DFT results

Q: What does PBEsol on rescaled r2SCAN geometries give for an additional O atom in a-Hf₄₁Si₁₁N₄₈ (one amorphous cell, bottleneck saddle of the minimum-barrier percolation path, Si 1.90 Å, Hf 2.02 Å, Hf 2.15 Å nearby, zero-point energy excluded) (remark: not checked against measurements; the glass itself settled at a saddle, which makes this unsure; for H in metallic glasses such barriers are mostly above the measured ones; a learned potential made the glass)?
A: The Ea per atom for permeation from triplet O₂(g) is -2.36 eV.